DFT-r2SCAN run on ilmenite AgSbO3 (space group R-3) finished: formation energy = -1.13 eV per atom